DFT results

We ran optB88-vdW//rev-vdW-DF2 on the H-transfer step from adsorbed NH2NH to the Ir(111) surface, NH2NH* → NH2N* + H* (remark: not checked against measurements) and found that its reaction energy (each species adsorbed separately) is 0.19 eV.

When a Ga atom (neighbours O at 1.83, 1.83 and 1.90 Å; nearest metal Zn at 2.79 Å; 1.55 Å from the defect) with the most spin in its sphere at an O vacancy (charge +1; the missing O was bonded to 1 Ga and 3 Zn; nearest metals Ga at 1.6 Å, Zn at 2.0 Å, Zn at 2.0 Å, Zn at 2.6 Å and Zn at 3.5 Å) in amorphous indium gallium zinc oxide with an atomic ratio of In:Ga:Zn = 1:3:6 is calculated with LAK on r2SCAN geometries (remark: not checked against measurements; a learned potential made the glass; the isotropic part lacks core polarization; this form is never the stable one in HSE06), the isotropic ⁶⁹Ga hyperfine coupling is 1707 MHz, the principal ⁶⁹Ga hyperfine value (smallest in size) is 1629 MHz, the principal ⁶⁹Ga hyperfine value (middle in size) is 1630 MHz and the principal ⁶⁹Ga hyperfine value (largest in size) is 1862 MHz.